First-principles data

MgAu₂Zn₄ (P4₂/mnm); r2SCAN meta-GGA; unscreened Drude plasma energy: 6.82 eV; smallest principal Drude plasma energy ħω_p: 6.43 eV; lowest-energy plasmon: 11.12 eV; plasmonic figure of merit −ε′/ε″ at 633 nm: 0.50; solar absorptivity of the opaque material: 24 %; luminous transmittance of a 10 nm thick film: 20 %